Calculated properties

| Formula | System | Method | Remark | Quadrupole coupling eQVzz/h of ⁴⁷Ti [MHz] | Field-gradient asymmetry η |
|---|---|---|---|---|---|
| rutile titanium dioxide | Ag$_{Ti}$ center, charge 0, spin 1/2, about D2h symmetry, nucleus: Ti with 6 O at 1.90 to 2.01 Å, 3.6 Å from the atom with the most spin, mean of 4 alike | HSE06 | not checked against measurements; this charge is never the stable one | -25.3 | 0.32 |